Computed values

triclinic C14H12O8S4 [P-1, triclinic], +3.6% uniaxial strain along [100] / r2SCAN+D3(BJ) / longest H bond length in the first coordination shell 1.090 Å / mean ε_trans -1.309 %
cubic InCuPdZr [F-43m, cubic] / HSE06 hybrid DFT / calculated E_gap 0.0 eV
tetragonal LiAuPd6 [P4/mmm, tetragonal] / r2SCAN meta-GGA / C33 184.0 GPa / C44 65.08 GPa / Voigt-Reuss-Hill Poisson ratio ν_VRH 0.366 / polycrystalline longitudinal sound velocity 4.268 km/s / shear sound speed (polycrystalline) 1.959 km/s / θD from the mean sound velocity 267.2 K
trigonal VHfBr6 [P-31m, trigonal], spins up-up-down / HSE06+D3(BJ) / maximum spin magnetic moment on a single atom 2.574 μ_B / E − E(FM start) -16.74 meV per V atom